Calculated properties

DD-RSH-CAM predicts that interstitial Co in BN (F-43m) (remark: a lower state may be missing; a charge may not be stable; this method missed its lab check) has a most positive stable charge state of 3 e.

DD-RSH-CAM gives interstitial B in In3AlAs4 (P-43m) (an ordered alloy) (remark: a charge may not be stable; a lower state may be missing; this method missed its lab check) a most positive stable charge state of 3 e.